Calculated properties

| Crystal | Symmetry | Theory | Hole effective mass along a direction 6° from [101] [m0] | m*_h,b [m0] | Hole band mass in a direction inclined at 20° to [001] [m0] |
|---|---|---|---|---|---|
| SnTe₂Se₆ | C2/m, #12 | r²SCAN+rVV10 | 0.40 | 0.75 | 1.9 |